First-principles data

formula & symmetry & case & lab value & method & remark & result \\
\hline
Al$_{4}$CO$_{4}$ & Cmc2$_{1}$ & aluminum-site titanium (TiAl) (site 2 of 3), 1 in 24 & - & DFT-PBEsol & - & total spin magnetic moment of the cell 0.926 μB; largest on-site spin moment 0.641 μB \\
Fe3Ni & Immm & (010) surface, 9.8 Å film & - & DFT-r2SCAN & doubtful: it includes the strain energy of another functional's geometry & γ$_{surf}$ 2.31 J m-2 \\
La$_{2}$Pd$_{4}$As$_{3}$Te & C222 & arsenic-site tin (SnAs) (5-fold site), 1 in 9 & - & DFT-r2SCAN & - & DOS near E$_{F}$ (about ±0.4 eV) 0.430 states/eV per atom \\
SrCaNi$_{4}$Sn$_{2}$ & P$\bar{6}$m2 & - & - & DFT-r2SCAN & - & unit-cell edge length a 4.338 Å; unit-cell edge length c 10.13 Å \\
Ni$_{15}$AgB$_{8}$ & Imm2 & - & - & r2SCAN+SOC & - & DOS near E$_{F}$ (about ±0.4 eV) 0.584 states/eV per atom \\
MgY$_{2}$ZnCd$_{3}$ & Cm & - & - & DFT-r2SCAN & - & cell volume per atom 23.1 Å3/atom \\
MnFe$_{2}$Al & I4/mmm & - & - & DFT-HSE06 & - & computed widest DOS gap near the Fermi level E$_{F}$ 0.270 eV; computed HOMO-LUMO gap 0.270 eV; largest on-site spin moment 3.196 μB \\
β-FeSi$_{2}$ & - & iron-site chromium (CrFe) (site 2 of 2), 1 in 8 & undoped FeSi2 (Cmce): band gap 0.87 eV (direct, optical absorption) & vdW-DF2 & - & computed widest DOS gap near the Fermi level E$_{F}$ 0.340 eV; computed HOMO-LUMO gap 0.000 eV \\
SrMgPt2Zn & I-4m2 & Ca substituting for Sr, 1 in 5 & - & MS-B86bl & - & DOS near E$_{F}$ (about ±0.4 eV) 0.346 states/eV per atom \\
Ti$_{2}$Rh & I4/mmm & rhodium-site silver (AgRh), 1 in 9 & - & DFT-PBEsol & - & DOS near E$_{F}$ (about ±0.4 eV) 0.661 states/eV per atom \\
chalcopyrite CdSiAs$_{2}$ & - & cadmium-site zirconium (ZrCd), 1 in 8 & - & DFT (LDA) & doubtful: it includes the strain energy of another functional's geometry & energy of substitution 0.85 eV \\
Zr$_{3}$Au$_{2}$Al & Fd$\bar{3}$m & zirconium-site titanium (TiZr), 1 in 12 & - & DFT-r2SCAN & - & energy of substitution 0.39 eV \\
Sc2Pd2Ge & C2/c & Au substituting for Pd, 1 in 12 & - & DFT-HSE06 & - & DOS near E$_{F}$ (about ±0.4 eV) 0.360 states/eV per atom \\
Mn$_{2}$Co$_{8}$Al$_{3}$In$_{3}$ & Pm & - & - & DFT-r2SCAN & - & mean nearest-neighbour (NN) distance of indium for a coordination number of 8 2.596 Å; mean nearest-neighbour (NN) distance of aluminum for a coordination number of 8 2.542 Å \\
GaAlPAs & Cm & - & - & GFN1-xTB (tight binding) & - & cell volume per atom 22.2 Å3/atom \\
CoTeO3 & Pnma & - & - & DFT-r2SCAN & not the ground state & bulk modulus B 100 GPa \\
CaAu2In2 & - & (100) film, about 9 Å thick (on the ordered crystal's own axes) & - & WC & - & work function Φ 3.74 eV \\
Ge2Si13C & Cm & - & - & DFT-HSE06 & - & computed widest DOS gap near the Fermi level E$_{F}$ 0.536 eV; computed HOMO-LUMO gap 0.536 eV \\
MgHfZn & P4/nmm & (100) surface, 6.4 Å film & - & DFT-r2SCAN & - & γ$_{surf}$ 1.51 J m-2 \\
Ga2SeS & Pmn21 & sheet, 1 layer & - & evGW0@PBEsol & - & computed minimum direct band gap 4.061 eV \\
V3Mo & Cmcm & - & - & HSEsol & - & DOS near E$_{F}$ (about ±0.2 eV) 1.008 states/eV per atom \\
orthorhombic Cu$_{2}$GeSe$_{3}$ & - & selenium-site bismuth (BiSe) (next to 3 Cu and 1 Ge), 1 in 15 & - & vdW-DF2 & - & DOS near E$_{F}$ (about ±0.4 eV) 0.272 states/eV per atom \\
Nb$_{13}$Au$_{3}$ & Amm2 & neutral gold-on-niobium antisite (AuNb) (site 2 of 7), 32-atom cell & - & DFT-r2SCAN & - & mean outward relaxation of the nearest neighbours around the defect 0.012 Å; maximum atomic displacement in the host lattice 0.100 Å \\
Hf2Zr4Sn2Ge & Amm2 & - & - & DFT-r2SCAN & - & mean nearest-neighbour (NN) distance of zirconium for a coordination number of 11 3.164 Å \\